First-principles data

| compound | space group | theory | ΔHf [eV per atom] |
|---|---|---|---|
| CoPdSi | F-43m | GGA-PBEsol | -0.43 |